Simulation summary

bare Cu(111) versus methylated amorphous SiO<sub>2</sub> (a model of SiOCH), with 2.8 Si-CH<sub>3</sub> and 1.4 OH per nm², initial uptake of bis(ethylcyclopentadienyl)ruthenium after the inhibitor bis(dimethylamino)dimethylsilane (100 Pa; a layer with a one-molecule gap in each cell wherever it stays, which leaves SiOCH with none), precursor pressure at the surface 10 Pa
functional: transition-state theory on optB88-vdW//r2SCAN+rVV10 (no better than guessing on published processes)
remark: r2SCAN+rVV10 missed its lab check on sticking probabilities; first steps on ideal surfaces, not a film's selectivity; one patch of a glass that a learned potential made; the limits are for a further step that takes 1 s or no time; the slab may have a lower form; this approach missed its lab check on selectivity; uptake on Cu(111) may be too high; uptake on SiOCH may be too high
lower bound on the uptake rate on Cu(111) relative to that on SiOCH at 150 °C, as log10: 9.4
lower bound on the uptake rate on Cu(111) relative to that on SiOCH at 250 °C, as log10: 9.8
lower bound on the uptake rate on Cu(111) relative to that on SiOCH at 350 °C, as log10: 7.6
maximum log10 ratio of uptake rates, Cu(111) over SiOCH, at 150 °C (upper bound): 18.1
maximum log10 ratio of uptake rates, Cu(111) over SiOCH, at 250 °C (upper bound): 13.2
maximum log10 ratio of uptake rates, Cu(111) over SiOCH, at 350 °C (upper bound): 10.4